Computed values

| compound | symmetry | case | theory | density of states within about 0.2 eV of the Fermi energy [states/eV per atom] | strain energy [meV per atom] | uniaxial stress (+ tensile, − compressive) [GPa] |
|---|---|---|---|---|---|---|
| K2TaAlO6 | Fm-3m, #225 | -4.5% uniaxial strain along [001], other dimensions held | SOGGA | 0.586 | 27.60 | -17.78 |